First-principles data

* ZnTe (F-43m), P on Te's site next to a vacancy of Te, charge +1, Cs symmetry: r²SCAN average P–Zn bond length (4 bonds of the defect P, 64-site supercell, single k-point) 2.313 Å, net μ_spin 0 Bohr magnetons